First-principles data

- YSc2In3S6 (space group C2/m): DFT-PBEsol (remark: without LO-TO splitting) maximum zone-center phonon frequency (no LO-TO splitting) 292 cm^-1